Calculated properties

Compound	Case	Functional	Remark	Density of atomic contacts across the interface between film-side Nb and electrode-side O [per nm²]	Minimum d(Nb–O) across the interface (film Nb, electrode O) [Å]	Mean separation of film Nb and electrode O atoms in contact across the interface [Å]	Density of atomic contacts across the interface between film-side O and electrode-side Sr [per nm²]	Minimum d(O–Sr) across the interface (film O, electrode Sr) [Å]	Mean separation of film O and electrode Sr atoms in contact across the interface [Å]
a shorted capacitor of tetragonal (P4mm) KNbO3 (001) between SrO-ended SrVO3(001) electrodes	17 cation planes thick, ending in NbO2, cubic perovskite SrVO3 strained to fit the film, abrupt single-domain model, at the interface that the polarization points away from	r2SCAN+rVV10	not checked against measurements	6.3	2.06	2.06	25.4	2.77	2.77